clean (0001) surface of ruthenium in comparison with amorphous HfO2 bearing 6.7 OH per square nanometer, initial uptake of HfCl4 after the inhibitor pentanenitrile (100 Pa; a layer with a one-molecule gap in each cell wherever it stays), at 10 Pa precursor / transition-state theory on optB88-vdW//r2SCAN+rVV10 (no better than guessing on published processes) (remark: r2SCAN+rVV10 missed its lab check on sticking probabilities; first steps on ideal surfaces, not a film's selectivity; one patch of a glass that a learned potential made; this approach missed its lab check on selectivity; uptake on HfO2 may be too high; uptake on Ru(0001) may be too high) / orders of magnitude by which uptake on Ru(0001) is faster than on HfO2 at 350 °C 0.0